## kagome-staircase nickel orthovanadate
r²SCAN+U results
opposite-spin valence band edge below the VBM: 0.12 eV
opposite-spin conduction band edge above the CBM: 0.03 eV

## F2O4V3 in P-1
r²SCAN+U results
opposite-spin valence band edge below the VBM: 1.99 eV
opposite-spin conduction band edge above the CBM: 1.19 eV

## NaCuUS3 in Cmcm
r²SCAN results
opposite-spin valence band edge below the VBM: 0.80 eV
opposite-spin conduction band edge above the CBM: 0.99 eV

## Gd2I5 in P2_1/m
r²SCAN+rVV10 results
opposite-spin valence band edge below the VBM: 1.85 eV
opposite-spin conduction band edge above the CBM: 0.07 eV

## CrO6PbPu in P-31c
r²SCAN+U results
opposite-spin valence band edge below the VBM: 0.47 eV
opposite-spin conduction band edge above the CBM: 0.59 eV

## AgMnF4·4H2O in P21/m
r²SCAN+U+rVV10 results
opposite-spin valence band edge below the VBM: 0.01 eV
opposite-spin conduction band edge above the CBM: 2.28 eV

## CrP4O11 in P21/c
r²SCAN+U results
opposite-spin valence band edge below the VBM: 3.78 eV
opposite-spin conduction band edge above the CBM: 0.37 eV

## CaCuF6Na2 in P2_1/c
r²SCAN+U results
opposite-spin valence band edge below the VBM: 0.54 eV
opposite-spin conduction band edge above the CBM: 2.61 eV

## RbCuPuCl5 in C2/c
r²SCAN+U results
opposite-spin valence band edge below the VBM: 0.08 eV
opposite-spin conduction band edge above the CBM: 1.74 eV

## fenaksite (FeKNaO10Si4)
r²SCAN+U results
opposite-spin valence band edge below the VBM: 1.21 eV
opposite-spin conduction band edge above the CBM: 0.03 eV

## C10H18Cl3EuN2O5 in P-1
r²SCAN+rVV10 results
opposite-spin valence band edge below the VBM: 0.01 eV
opposite-spin conduction band edge above the CBM: 2.95 eV

## Ba2EuCmO6 in Fm-3m
r²SCAN results
opposite-spin valence band edge below the VBM: 1.16 eV
opposite-spin conduction band edge above the CBM: 2.46 eV

## Ca5Mn3Cl16 in Cm
r²SCAN+U+rVV10 results
opposite-spin valence band edge below the VBM: 0.09 eV
opposite-spin conduction band edge above the CBM: 0.17 eV

## CoTi4(PO4)6 in R-3
r²SCAN+U results
opposite-spin valence band edge below the VBM: 0.02 eV
opposite-spin conduction band edge above the CBM: 0.00 eV

## Ca5ClCr3O12 in P6_3
r²SCAN+U results
opposite-spin valence band edge below the VBM: 0.03 eV
opposite-spin conduction band edge above the CBM: 0.04 eV

## Rb2Co[B6O7(OH)6]2·4H2O in P-1
r²SCAN+U results
opposite-spin valence band edge below the VBM: 0.26 eV
opposite-spin conduction band edge above the CBM: 1.30 eV

## CaMnO12P3Ti in Cc
r²SCAN+U results
opposite-spin valence band edge below the VBM: 0.93 eV
opposite-spin conduction band edge above the CBM: 1.01 eV

## CuMg31O32 in P4/mmm
r²SCAN+U results
opposite-spin valence band edge below the VBM: 0.34 eV
opposite-spin conduction band edge above the CBM: 3.00 eV

## Ba3EuPa2O9 in C2
r²SCAN results
opposite-spin valence band edge below the VBM: 3.63 eV
opposite-spin conduction band edge above the CBM: 0.13 eV

## Br6CuMn in C2/m
r²SCAN+U+rVV10 results
opposite-spin valence band edge below the VBM: 0.02 eV
opposite-spin conduction band edge above the CBM: 2.38 eV

## Ca2Cl8MnSr in P2/m
r²SCAN+U+rVV10 results
opposite-spin valence band edge below the VBM: 0.63 eV
opposite-spin conduction band edge above the CBM: 0.12 eV

## EuCl3·6H2O in P2/c
r²SCAN+rVV10 results
opposite-spin valence band edge below the VBM: 0.09 eV
opposite-spin conduction band edge above the CBM: 3.85 eV

## MgZnV2O6 in Cm
r²SCAN+U results
opposite-spin valence band edge below the VBM: 1.56 eV
opposite-spin conduction band edge above the CBM: 0.72 eV

## Br6NaNpRb in P-31c
r²SCAN+U results
opposite-spin valence band edge below the VBM: 0.24 eV
opposite-spin conduction band edge above the CBM: 0.80 eV

## chromium tetrafluoride in P2_1/c
r²SCAN+U+rVV10 results
opposite-spin valence band edge below the VBM: 1.65 eV
opposite-spin conduction band edge above the CBM: 1.53 eV

## F6H2Rh in C2/c
r²SCAN+rVV10 results
opposite-spin valence band edge below the VBM: 0.28 eV
opposite-spin conduction band edge above the CBM: 1.45 eV

## F8Sn2V in C2/m
r²SCAN+U+rVV10 results
opposite-spin valence band edge below the VBM: 0.32 eV
opposite-spin conduction band edge above the CBM: 0.72 eV

## Cs2F6KMo in Fm-3m
r²SCAN+U results
opposite-spin valence band edge below the VBM: 3.20 eV
opposite-spin conduction band edge above the CBM: 0.19 eV

## CoU2F10·8H2O in P21/c
r²SCAN+U+rVV10 results
opposite-spin valence band edge below the VBM: 0.00 eV
opposite-spin conduction band edge above the CBM: 0.00 eV

## GdMo4Na5O16 in I4_1/a
r²SCAN results
opposite-spin valence band edge below the VBM: 0.02 eV
opposite-spin conduction band edge above the CBM: 0.01 eV

## Gd2S5U in Pnma
r²SCAN results
opposite-spin valence band edge below the VBM: 1.13 eV
opposite-spin conduction band edge above the CBM: 0.38 eV

## Ba4CuIr2O9 in P1
r²SCAN+U results
opposite-spin valence band edge below the VBM: 0.01 eV
opposite-spin conduction band edge above the CBM: 0.01 eV